Computed values

formula & system & method & remark & result \\
\hline
dimer-reconstructed Si(100)-(2×1) surface with each dimer atom capped by one F & etch step (*Si)SiF3 → *SiF + SiF2(g) (SiF2 leaving; once the site has reacted with 2 F2), surface unit cell of 1.18 nm² & transition-state theory on RPBE//r2SCAN+rVV10 & r2SCAN+rVV10 missed its lab check on barriers; the products lie above the transition state & log10 of the barrier-crossing rate constant in s⁻¹ at 25 °C -18.5; log10 of the barrier-crossing rate constant in s⁻¹ at 250 °C -4.9; log10 of the barrier-crossing rate constant in s⁻¹ at 600 °C 2.3 \\
hydrogen-passivated (2×1) reconstruction of the silicon (001) surface, outside the reaction site & reaction Si2H5* + H* → SiH2* + SiH4(g) (elimination from an adsorbed fragment; the group's SiH3 leaves with the other site's H, and its Si atom bonds to that site) at the two atoms of one dimer (Ge-Si2H5 and Ge-H), surface cell area 2.36 nm² & transition-state theory on rev-vdW-DF2//r2SCAN+rVV10 & not checked against measurements; a lower path may exist & log₁₀ of the first-order rate constant for barrier crossing at 400 °C, in s⁻¹ -1.4; log₁₀ of the first-order rate constant for barrier crossing at 600 °C, in s⁻¹ 2.4; log₁₀ of the first-order rate constant for barrier crossing at 800 °C, in s⁻¹ 4.8; log₁₀ of the first-order rate constant for barrier crossing at 1000 °C, in s⁻¹ 6.4 \\
amorphous SiO$_2$ with a surface OH concentration of 4.1 × 10¹⁴ cm⁻² & etch step (*O)3Si(OH) + HF(g) + HF(g) → (*O)3SiF + HF(g) + H2O(g) (HF replacing OH, with a second HF as the proton's relay), starting geometry around one Si atom: Si-O bonds of 1.60, 1.63, 1.64 and 1.64 Å, in a cell of 1.45 nm² & transition-state theory on r2SCAN+rVV10 & this method missed its lab check on barriers; one patch of a glass that a learned potential made; one site of one small amorphous model; the products lie above the transition state; the surface is metastable, as it has a lower form & log10 of the rate constant (s⁻¹) from the adsorbed state at 25 °C 1.1; log10 of the rate constant (s⁻¹) from the adsorbed state at 250 °C 5.3; log10 of the rate constant (s⁻¹) from the adsorbed state at 600 °C 7.6 \\